Computed values

Pb3SnSe3I2 (R3m, no. 160) was studied in r2SCAN+rVV10, where its cohesive energy per atom equals 3.25 eV/atom.

Within r²SCAN, MgTi4C2S (P-6m2, no. 187) is found to have a cohesive energy per atom of 5.80 eV/atom and a DOS at the Fermi level of 0.448 per eV per atom.

LiNiN (P-6m2, no. 187) was studied in r²SCAN, where its cohesive energy per atom equals 3.75 eV/atom.

Within r2SCAN+rVV10, SrNI (C2/m, no. 12) is found to have a cohesive energy per atom of 3.96 eV/atom.

Li2Zn2Ga3P5 (I-4m2, no. 119) was studied in r2SCAN+rVV10, where its cohesive energy per atom equals 3.33 eV/atom.

Within r²SCAN, Hf2TiCS2 (R3m, no. 160) is found to have a cohesive energy per atom of 6.64 eV/atom and a DOS at the Fermi level of 0.067 per eV per atom.